Cr3Au [Pm-3n, No. 223] by WC => volume 13 Å³ per atom
InTlF6 [R-3, No. 148] by DFT (LDA) => computed band gap 2.7 eV